Simulation summary

Task: estimate the r2SCAN result for Ca5Pd6Si6 (Im-3m).
Answer: reflectance dip wavelength 660 nm and reflectivity at the bottom of the spectral dip 33 %

Q: What does r2SCAN give for Ga4LaSr (P6/mmm)?
A: The reflectance dip wavelength is 520 nm and the reflectivity at the bottom of the spectral dip is 40 %.

Q: What does r2SCAN give for In12PdSc4 (Im-3m)?
A: The reflectance dip wavelength is 400 nm and the reflectivity at the bottom of the spectral dip is 57 %.

Task: estimate the r2SCAN result for Er2Os3Ga10 (P4/mbm).
Answer: reflectance dip wavelength 660 nm and reflectivity at the bottom of the spectral dip 45 %

Q: What does r2SCAN give for Fe4MgTa (F-43m)?
A: The reflectance dip wavelength is 420 nm and the reflectivity at the bottom of the spectral dip is 50 %.

Task: estimate the r2SCAN result for Cu13Mg3 (P4mm).
Answer: reflectance dip wavelength 440 nm and reflectivity at the bottom of the spectral dip 45 %

Q: What does r2SCAN give for Ga3RhSr (P6_3/mmc)?
A: The reflectance dip wavelength is 520 nm and the reflectivity at the bottom of the spectral dip is 44 %.

Task: estimate the r2SCAN result for BaCo2N2 (I4/mcm).
Answer: reflectance dip wavelength 460 nm and reflectivity at the bottom of the spectral dip 41 %

Q: What does r2SCAN give for SrNi6Zn6 (Immm)?
A: The reflectance dip wavelength is 420 nm and the reflectivity at the bottom of the spectral dip is 49 %.

Q: What does r2SCAN give for Y3Ir2Au (P4/mmm)?
A: The reflectance dip wavelength is 450 nm and the reflectivity at the bottom of the spectral dip is 32 %.

Q: What does r2SCAN give for Sr5Rh3 (P63/mcm)?
A: The reflectance dip wavelength is 560 nm and the reflectivity at the bottom of the spectral dip is 45 %.

Q: What does r2SCAN give for BaIn3Sr2 (P4/mmm)?
A: The reflectance dip wavelength is 610 nm and the reflectivity at the bottom of the spectral dip is 58 %.